Si2GeN4 (#11) by HSE06@PBE → calculated energy band gap 5.0 eV
(010)-oriented Ge2SiN4 surface (#11), 4.6-Å-thick slab by HSE06@PBE → calculated energy band gap 1.6 eV